1. InAl2P2As [#156], (11-20) surface plane, slab thickness = 8.0 Å: DFT (LDA) ionization energy 5.59 eV
2. ordered NbAs0.5P0.5 [#44], (010) surface plane, slab thickness = 3.4 Å: DFT (PBEsol) ionization energy 4.92 eV
3. ordered AlP0.2As0.8 [#119], (100) surface plane, slab thickness = 6.0 Å: DFT (PBEsol) ionization energy 5.40 eV
4. Li4OI2 [#139], two-dimensional crystal, layer number N = 1: PBE+D3(BJ) ionization energy 5.99 eV